Calculated properties

intermetallic In5Bi in R32, #155 was studied in r2SCAN meta-GGA, where its interband ε2 (0.5 eV) equals 136, its interband ε2 (0.75 eV) equals 97, its interband ε2 (1 eV) equals 92, its interband ε2 (1.25 eV) equals 72, its interband ε2 (1.5 eV) equals 48 and its interband ε2 (2 eV) equals 21. Cu6Au5Ge in Immm was studied in r2SCAN meta-GGA, where its interband ε2 (0.5 eV) equals 137, its interband ε2 (0.75 eV) equals 69, its interband ε2 (1 eV) equals 35, its interband ε2 (1.25 eV) equals 22, its interband ε2 (1.5 eV) equals 15 and its interband ε2 (2 eV) equals 9.6. Within r2SCAN meta-GGA, Ca2LaNi in Amm2 is found to have an interband ε2 (0.5 eV) of 46, an interband ε2 (0.75 eV) of 47, an interband ε2 (1 eV) of 39, an interband ε2 (1.25 eV) of 23, an interband ε2 (1.5 eV) of 17 and an interband ε2 (2 eV) of 12. Within r2SCAN meta-GGA, Mg3Rh2Au in Cmmm is found to have an interband ε2 (0.5 eV) of 44, an interband ε2 (0.75 eV) of 39, an interband ε2 (1 eV) of 38, an interband ε2 (1.25 eV) of 31, an interband ε2 (1.5 eV) of 26 and an interband ε2 (2 eV) of 17.